We ran transition-state theory on rev-vdW-DF2//r²SCAN+rVV10 on the reaction OH* + EtSH → SEt* + H2O (surface group's replacement) on amorphous SiO2 with an areal OH density of 4.1 groups/nm² (A = 1.45 nm² per surface cell) (remark: not checked against measurements; one patch of a glass that a learned potential made) and found that its log k (base 10, s⁻¹) referenced to the adsorbed state, T = 300 °C is -3.2 and its log k (base 10, s⁻¹) referenced to the adsorbed state, T = 400 °C is -1.0.
When the reaction SiCl2(g) → SiCl2* (addition to dangling bonds; the Si atom bridges the two sites) at the two atoms of one dimer (bare Si and bare Si) on H/Si(001)-(2×1), H-covered everywhere but the reaction site (A = 2.36 nm² per surface cell) is calculated with transition-state theory on RPBE//r²SCAN+rVV10 (remark: r2SCAN+rVV10 missed its lab check on barriers; a lower path may exist), the log k (base 10, s⁻¹) referenced to the adsorbed state, T = 400 °C is 6.8, the log k (base 10, s⁻¹) referenced to the adsorbed state, T = 600 °C is 8.1, the log k (base 10, s⁻¹) referenced to the adsorbed state, T = 800 °C is 8.9 and the log k (base 10, s⁻¹) referenced to the adsorbed state, T = 1000 °C is 9.4.
When the reaction Si2H5* → SiH* + SiH4(g) (elimination from an adsorbed fragment; the group's SiH3 leaves with one of its own H atoms) at the two atoms of one dimer (Ge-Si2H5 and Ge-H) on H/Si(001)-(2×1), H-covered everywhere but the reaction site (A = 2.36 nm² per surface cell) is calculated with transition-state theory on ωB97M-V//r²SCAN+rVV10 (remark: not checked against measurements; the products lie above the transition state), the log10 of the rate constant in s⁻¹ from the start of the path at 400 °C is -0.1, the log10 of the rate constant in s⁻¹ from the start of the path at 600 °C is 3.1, the log10 of the rate constant in s⁻¹ from the start of the path at 800 °C is 5.1 and the log10 of the rate constant in s⁻¹ from the start of the path at 1000 °C is 6.5.
We ran transition-state theory on HSE06-D3(BJ)//r²SCAN+rVV10 on the reaction N-InMe2* + NH3 → N-InMe(NH2)* + CH4 (co-reactant's ligand exchange; following N-H* + InMe3 → N-InMe2* + CH4; the grafted In is bonded to one N and two NH2 of the surface) on β-Si3N4(0001) with 6.0 NH2 and 6.0 NH per nm² (1.50 nm² cell) (remark: r2SCAN+rVV10 missed its lab check on barriers) and found that its log k (base 10, s⁻¹) referenced to the adsorbed state, T = 300 °C is 1.3 and its log k (base 10, s⁻¹) referenced to the adsorbed state, T = 400 °C is 2.9.